We ran transition-state theory on ωB97M-V//r²SCAN+rVV10 on the reaction C5HF6O2* + H2 → Hhfac + H* at a full inhibitor layer of hexafluoroacetylacetone (enol) (bound by Hhfac + OH* → C5HO2F6* + H2O; 0.7 per nm²) on methyl-terminated amorphous SiO2 with residual OH (2.8 Si-CH3 and 1.4 OH per nm²), a model of SiOCH (1.45 nm² cell, gas at 10 Pa) (remark: r2SCAN+rVV10 missed its lab check on layers' densities and losses; one patch of a glass that a learned potential made; the slab may have a lower form) and found that its common logarithm of the net per-site reaction rate in s⁻¹ at 150 °C, competition from other reactions ignored is -22.3, its common logarithm of the net per-site reaction rate in s⁻¹ at 250 °C, competition from other reactions ignored is -17.7, its common logarithm of the net per-site reaction rate in s⁻¹ at 350 °C, competition from other reactions ignored is -14.7 and its common logarithm of the net per-site reaction rate in s⁻¹ at 450 °C, competition from other reactions ignored is -12.4.